First-principles data

| Compound | Case | Theory | WBI of the Zr–O bond to the leaving group | IAO atomic charge at the Zr centre [e] | q_IAO(leaving O) [e] |
|---|---|---|---|---|---|
| first intermediate in the aqueous cleavage of the Zr-O bond of ZrF3-OSi(OH)3 (a cluster model of a silicate of Zr) by HF | 3 further explicit waters, etchant at 1 mol/L, a path on which the metal first binds the new group; at this point: with the bond whole and a new group other than water on the metal | ωB97M-V/SMD//B3LYP-D4 | 0.67 | 1.87 | -0.99 |
| fourth transition state in the aqueous cleavage of the Zr-O bond of Zr(OH)₃-OZr(OH)₃ (a cluster model of ZrO₂) by HF₂⁻ | no further explicit waters, etchant at 1 mol/L, a path on which the metal first binds the new group; at this point: Zr-O breaks | ωB97M-V/SMD//B3LYP-D4 | 0.07 | 1.81 | -0.86 |